Formula, Space group, Method, Density of states at the Fermi level [per eV per atom]
CaLa7, "Fm-3m, no. 225", DFT-r2SCAN, 1.03
Ni2Sn3, "P63/mmc, no. 194", DFT-r2SCAN, 0.31
Eu4PdPt3, "Pmm2, no. 25", DFT-r2SCAN, 1.21
BaMg9Zn3, "C2/m, no. 12", DFT-r2SCAN, 0.35
Ag5Ga4, "I4/mmm, no. 139", DFT-r2SCAN, 0.32
Hf2FeZn, P4/mmm, DFT-r2SCAN, 0.50
Hf3Au2Zn4, "C2/m, no. 12", DFT-r2SCAN, 0.63
ScPS, P4/nmm, DFT-r2SCAN, 0.087
Y6Sc2Ag, "P42/mnm, no. 136", DFT-r2SCAN, 1.12
Mg6Zn2In, "Immm, no. 71", DFT-r2SCAN, 0.34
LaNiPdSnAs, "P4/nmm, no. 129", DFT-r2SCAN, 0.49
Ca4Cu3Am2O8Cl4, "I4/mmm, no. 139", r2SCAN+U+rVV10, 0.21
Cu6MgS6, "R-3m, no. 166", DFT-r2SCAN, 0.38
La3MgIn3, "C2/m, no. 12", DFT-r2SCAN, 0.63
Sm2Cr2Fe15, R-3m, DFT-r2SCAN, 0.61
Ti5Fe4Cu, P4/mmm, DFT-r2SCAN, 0.58
Mg5Zn, "P4/mmm, no. 123", DFT-r2SCAN, 0.41
LaNi3Rh2, "Cmmm, no. 65", DFT-r2SCAN, 1.00
Y2FePt4Si3, "P-4m2, no. 115", DFT-r2SCAN, 0.34
YSc5Al4, P4/mmm, DFT-r2SCAN, 0.61
Ti2RhIr5, "Amm2, no. 38", DFT-r2SCAN, 0.70
MgAgZn2, "Pmmn, no. 59", DFT-r2SCAN, 0.23
LaYPdAg, Amm2, DFT-r2SCAN, 0.68
NiSbP, "P21/c, no. 14", DFT-r2SCAN, 0.37